Calculated properties

[r2SCAN+rVV10] wurtzite-type Al0.67Sc0.33N(0001) capacitor with Ti-terminated TiN(111) electrodes at zero bias, 8 cation planes thick, ordered alloy with zigzag chains of the rarer cation, rock-salt TiN strained to fit the film, abrupt single-domain model, polarized from bottom to top, with one added N atom in the layer of cation plane 3 from the bottom, one per 55 Å², neutral cell, planes counted from the interface that the polarization points away from (remark: not checked against measurements; the electrode is strained by up to 5.6%): defect-induced band shift relative to the Fermi level in cation plane 1 = 0.09 eV, defect-induced band shift relative to the Fermi level in cation plane 2 = 0.40 eV, defect-induced band shift relative to the Fermi level in cation plane 3 = 0.69 eV, defect-induced band shift relative to the Fermi level in cation plane 4 = 0.46 eV, defect-induced band shift relative to the Fermi level in cation plane 5 = 0.42 eV, defect-induced band shift relative to the Fermi level in cation plane 6 = 0.29 eV